Computed values

compound & theory & remark & work of separation [J/m²] \\
\hline
symmetric [1$\bar{1}$00] tilt GB on the (11$\bar{2}$5) plane in hcp Hf & RPBE & not checked against measurements; a lower structure may exist; may depend on the cell's size & 2.92 \\